According to DFT-r2SCAN, interstitial H in amorphous In-Sn oxide (In:Sn = 5:1) (155-atom sample no. 4) (remark: a learned potential made the glass; not checked against measurements) has an average site energy over all O sites, referenced to the lowest-energy configuration found, q = +1 of 1.06 eV and a std. dev. of E over all O sites, charge state +1 of 0.37 eV.